PBEsol on r²SCAN geometries run on Al_Ru in a-Ru50Ta50, site average (remark: not checked against measurements; a learned potential made the glass; only 1 site gave a value; sites were chosen for an easy hop of the host's atom) finished: vacancy binding energy, Eb, with a neighbouring Ru vacancy (positive if attractive) = -0.04 eV, barrier to jump into a neighbouring Ru vacancy = 0.81 eV
r²SCAN run on Pd_Ru in a-Ru50Ta50, site average (remark: not checked against measurements; a learned potential made the glass; only 2 sites gave a value; sites were chosen for an easy hop of the host's atom) finished: vacancy binding energy, Eb, with a neighbouring Ru vacancy (positive if attractive) = 0.12 eV, barrier to jump into a neighbouring Ru vacancy = 0.56 eV